First-principles data

Ni3Fe intermetallic (I4/mmm), +2.4% equibiaxial strain in (001) by PBEsol → lattice parameter a 3.568 Å, c-axis length 6.771 Å, density 8.935 g/cm3, mean nearest-neighbour (NN) spacing 2.459 Å, shortest Ni–neighbor distance in the first coordination shell 2.459 Å, maximum first-shell bond length around nickel 2.523 Å
ruthenium platinum nickel silicide RuPt2Ni2Si4 (P3m1) by MACE-MPA-0 (machine-learned potential) → volume 14.9 Å³ per atom